DFT results

| Crystal | Case | Functional | Remark | ΔE_B(O 1s) with respect to the pristine-film O average [eV] |
|---|---|---|---|---|
| a-InGaZnO4 cooled at a rate of 270 × 10¹² K/s | O atom (neighbours Zn at 1.92 Å (which has 4 O), Zn at 1.95 Å (4 O), Zn at 1.99 Å (4 O), Zn at 2.03 Å (4 O); 3.13 Å from the defect) at an O vacancy (charge +2; the missing O was bonded to 2 In and 2 Zn; nearest metals In at 2.2 Å, In at 2.4 Å, Zn at 2.7 Å, Zn at 2.9 Å and Zn at 3.1 Å) | HSE06 ΔSCF on r2SCAN geometries | not checked against measurements; a learned potential made the glass; without the cell's charged background, about 0.2 eV higher per unit of positive charge | 0.77 |